Simulation summary

r²SCAN predicts that AlCoRuTa (P4mm, no. 99) has a heat of formation of -0.48 eV/atom.
GGA-PBEsol predicts that SbGaAs2 (Cm, no. 8) has a heat of formation of -0.05 eV/atom.
GGA-PBE predicts that PNbAs2I2 (Imm2) (remark: doubtful: it includes the strain energy of another functional's geometry) has a heat of formation of -0.12 eV/atom.
r²SCAN gives In2Ni3Au2 (Cm, no. 8) (remark: doubtful: it includes the strain energy of another functional's geometry) a heat of formation of -0.03 eV/atom.
PW91 predicts that NbZrN2 (R-3m, no. 166) (remark: doubtful: it includes the strain energy of another functional's geometry) has a heat of formation of -1.43 eV/atom.
MACE-MPA-0 (machine-learned potential) gives Co5PtFeMn (Pmmm, no. 47) a heat of formation of -0.04 eV/atom.
PET-OMat-S (machine-learned potential) gives Cd2GaTaBi4 (Pmm2) a heat of formation of 0.41 eV/atom.
r²SCAN gives NbTi5C2N2 (C2) a heat of formation of -1.20 eV/atom.